DFT results

At the r²SCAN level, PbCdO3 (Pnma) shows an elastic stiffness constant C44 of 46.9 GPa, an elastic stiffness constant C55 of 48.8 GPa and an elastic stiffness constant C66 of 52.7 GPa.